## (benzene)(1,3-cyclohexadiene)ruthenium adsorbed on α-cristobalite SiO2(101) with 2.4 OSiMe3 and 2.4 OH per nm², coverage 0.61 per nm², intact
r2SCAN+rVV10 results
remark: one of several forms of this termination
net atoms-in-molecules (Bader) charge on the adsorbate: 0.00 e
ΔE<sub>vac</sub> on adsorption: -0.08 eV